| Formula | Case | Theory | Remark | Result |
|---|---|---|---|---|
| the gas-phase protolysis Ru(EtCp)(dmpd) + HI → Ru(EtCp)I + Hdmpd | Hdmpd: 2,4-dimethyl-1,3-pentadiene, dmpd: 2,4-dimethylpentadienyl | ωB97X-D3(BJ) | - | reaction entropy ΔS_r (298 K, 1 bar) 95.9 J/(mol K); vibrational zero-point term in Δ_rH 7.4 kJ/mol |
| HCOOH* dissociation into HCO* and OH* on Rh(111) with 6.0 preadsorbed CO per nm² | cell cross-section 1.01 nm^2 | rev-vdW-DF2 | this method missed its lab check on clean surfaces' barriers; the barrier may be too high, as the path starts above the reactants' lowest state; any barrier to entering the layer is left out | E_TS − E(gas-phase reactant) -0.22 eV |